| Crystal | Space group | System | Method | Lattice parameter a [angstrom] | Unit cell dimension b [angstrom] | c [angstrom] | Theoretical density [g cm⁻³] | avg. NN distance r$_{NN}$ [angstrom] | Shortest Pd–X distance (X in the first shell) [angstrom] |
|---|---|---|---|---|---|---|---|---|---|
| CuPdCoFe | Pmmm, No. 47 | -3% (001) biaxial strain | GGA-PBEsol | 3.378 | 3.530 | 3.930 | 10.09 | 2.443 | 2.443 |